Fe3CoB2 in Cmmm
functional: revTPSS
ρ_calc: 7.94 g cm⁻³
N(EF): 0.62 per eV per atom

Ge2TeS6 in Cc
functional: r2SCAN+rVV10
ρ_calc: 3.37 g cm⁻³
E_hull (compound itself excluded from the hull): 37 meV atom⁻¹
cohesive energy per atom: 3.46 eV/atom

CaCSbF in P21/c
functional: r2SCAN meta-GGA
ρ_calc: 4.13 g cm⁻³
E_hull (compound itself excluded from the hull): 65 meV atom⁻¹
cohesive energy per atom: 5.08 eV/atom
N(EF): 0.12 per eV per atom

IrVO4 in I41md
functional: r2SCAN meta-GGA
ρ_calc: 8.27 g cm⁻³
E_hull (compound itself excluded from the hull): 32 meV atom⁻¹
cohesive energy per atom: 5.63 eV/atom

Sc7Ni3P3S5 in Pmm2
functional: r2SCAN meta-GGA
ρ_calc: 3.95 g cm⁻³
E_hull (compound itself excluded from the hull): 39 meV atom⁻¹
cohesive energy per atom: 5.42 eV/atom
N(EF): 0.37 per eV per atom

PdGaS3 in P42/m
functional: r2SCAN+rVV10
ρ_calc: 3.95 g cm⁻³
E_hull (compound itself excluded from the hull): 56 meV atom⁻¹
cohesive energy per atom: 3.89 eV/atom

Sc3Si4Bi3 in P21/m
functional: r2SCAN+rVV10
ρ_calc: 6.37 g cm⁻³
E_hull (compound itself excluded from the hull): 74 meV atom⁻¹
cohesive energy per atom: 4.42 eV/atom
N(EF): 0.40 per eV per atom

GaMoTe2 in P-1
functional: r2SCAN+rVV10
ρ_calc: 5.23 g cm⁻³
E_hull (compound itself excluded from the hull): 48 meV atom⁻¹
cohesive energy per atom: 3.81 eV/atom

As4Se3S3 in P31m
functional: optB86b-vdW
ρ_calc: 4.10 g cm⁻³
E_hull (compound itself excluded from the hull): 42 meV atom⁻¹
experimental value: As4Se3S3 (amorphous): density 3.92 g/cm³

Co2CrGe in P63/mmc
functional: r2SCAN meta-GGA
ρ_calc: 8.03 g cm⁻³
E_hull (compound itself excluded from the hull): 196 meV atom⁻¹
cohesive energy per atom: 4.11 eV/atom
N(EF): 0.86 per eV per atom

Ag2MgO2 in P-1
functional: r2SCAN+rVV10
ρ_calc: 6.59 g cm⁻³
E_hull (compound itself excluded from the hull): 54 meV atom⁻¹
cohesive energy per atom: 4.02 eV/atom
N(EF): 0.05 per eV per atom

Ag2Ge2RuS5 in P21/c
functional: r2SCAN+rVV10
ρ_calc: 5.23 g cm⁻³
E_hull (compound itself excluded from the hull): 117 meV atom⁻¹
cohesive energy per atom: 3.94 eV/atom

Pb2TiO5 in P1
functional: r2SCAN+rVV10
ρ_calc: 8.64 g cm⁻³
E_hull (compound itself excluded from the hull): 43 meV atom⁻¹
cohesive energy per atom: 5.14 eV/atom
N(EF): 0.03 per eV per atom

LiAl2O4 in Fd-3m
functional: r2SCAN meta-GGA
ρ_calc: 3.20 g cm⁻³
E_hull (compound itself excluded from the hull): 216 meV atom⁻¹
cohesive energy per atom: 5.55 eV/atom
N(EF): 0.17 per eV per atom

GaSnNO4 in Pc
functional: r2SCAN+rVV10
ρ_calc: 5.22 g cm⁻³
E_hull (compound itself excluded from the hull): 54 meV atom⁻¹
cohesive energy per atom: 4.82 eV/atom

CaMgBe4P4 in I-4m2
functional: r2SCAN meta-GGA
ρ_calc: 2.34 g cm⁻³
E_hull (compound itself excluded from the hull): 73 meV atom⁻¹
cohesive energy per atom: 3.90 eV/atom